Simulation summary

crystal  case  theory  remark  energetically favoured charge state with EF at the top of the Al0.25Ga0.75N valence band [e]  favored charge state under n-type-limit conditions, EF = EC of Al0.25Ga0.75N [e]
O_i near the SiO2/Al0.25Ga0.75N interface, both polar faces of Al0.25Ga0.75N  5.7 Å into the amorphous SiO2 from interface 2, the N face, (000-1), of Al0.25Ga0.75N against SiO2, bonded to 1 O + 1 Si at charge +1, bonded to 1 Ga + 1 Si at charge -2  TASK  one site in one model; shallow levels aren't counted; includes a wider rearrangement of the stack; the defect moves or rebonds away from this site; its depth differs with its charge  0.00  -2